With HISS, we obtain for near-interface N_O plus H in an a-SiO2/a-InGaZnO4 stack (3.0 Å into the amorphous InGaZnO4 from interface 1) (remark: one site in one model; a metastable level in HSE06; the glass itself may hold the carrier; the passivant doesn't stay bonded at the defect; includes a wider rearrangement of the stack; an unsure charge correction; the same calculation in HSE06 missed its lab check) a transition level above valence band of amorphous InGaZnO4 (+6/+5) of 3.10 eV.